DFT results

| Formula | Case | Method | Remark | E_B(Cl 2p3/2) (adsorbate-free surface E_vac = 0, calibrated to one experimental line) [eV] |
|---|---|---|---|---|
| OH-terminated amorphous Ta2O5 (4.7 OH nm⁻²) | Cl atom (bonded to Hf, and to Ta of the surface) of intact adsorbed HfCl4, adsorbed at a surface density of 0.79 × 10¹⁴ per cm² | HSE06 ΔSCF on r2SCAN+rVV10 geometries | its lab check passed, but had no case like this; one small patch, and a learned potential made the glass; the surface is metastable, as it has a lower form | 203.37 |